DFT results

Compound  System  Functional  Maximum Hirshfeld spin population on a single Cl atom  net spin population on the trimethylphosphane ligand from Hirshfeld partitioning
gaseous NbCl5(PMe3)⁻  doublet, anion of: pentachloro(trimethylphosphine)niobium  ωB97X-D3(BJ)  0.06  0.03